Computed values

compound	space group	theory	result
C3MoTa2	P6_3/mmc, #194	r²SCAN	shear modulus μ 202 GPa; E 507 GPa
Ti3O	P6222	r²SCAN	heat of formation -1.49 eV per atom
CaO4RbV	P2_1/m, #11	r²SCAN	mass density 3.26 g/cm3; energy above the convex hull of competing phases 12 meV/atom; cohesive energy 5.49 eV per atom
MoSbAsTe2	P3m1	HSE06+D3	mass density 7.53 g/cm3; energy above the convex hull of competing phases 164 meV/atom
Cu3Ir3RuTe16Zn	R-3, #148	r2SCAN+rVV10	average volume per atom 23.5 Å^3/atom
Co2Pd2Pt	Cmcm	r²SCAN	mass density 12.82 g/cm3; cohesive energy 4.72 eV per atom; density of states at the Fermi level 0.73 per eV per atom
PtZn3	I4/mmm	r2SCAN+rVV10	heat of formation -0.44 eV per atom
PtTeO3	C2/m	HSE06+D3	average volume per atom 13.0 Å^3/atom
Ca7CrO16Sr8	Cm, #8	r2SCAN0	theoretical E_gap 4.19 eV
B8La2O15	P2/c, #13	an estimate of Ce³⁺'s light (r2SCAN+U ΔSCF and a learned potential's force constants, scaled to measurement)	predicted energy of the 5d–4f luminescence of Ce³⁺ 3.59 eV
B2Co2ReW	Pmn2_1, #31	r²SCAN	average volume per atom 9.9 Å^3/atom
Nb2O6Sr	Pbcn, #60	HSE	heat of formation -2.96 eV per atom